We ran r2SCAN ΔSCF on r2SCAN+rVV10 geometries on a C atom (bonded to 2 H and 2 C; one of 5 alike) of intact adsorbed (1,5-cyclooctadiene)(ethylcyclopentadienyl)iridium on p(2×2)-O/Ir(111) (0.25 ML, fcc hollow) (θ = 0.98 nm⁻²) (remark: not checked against measurements) and found that its initial-state part of the C 1s shift (relative to C bonded to 2 H and 2 C in gaseous Ir(EtCp)(cod), a mean over 5 such atoms, after adding the adsorbate-free surface's work function) is 1.93 eV.